{"compound": "Ga2Au8Mg", "space_group": "C2/m", "method": "DFT-PBEsol", "bulk modulus B [GPa]": 136}
{"compound": "Sr2BaSi3O9", "space_group": "R3m", "method": "rigid-ion Morse (force field)", "bulk modulus B [GPa]": 145}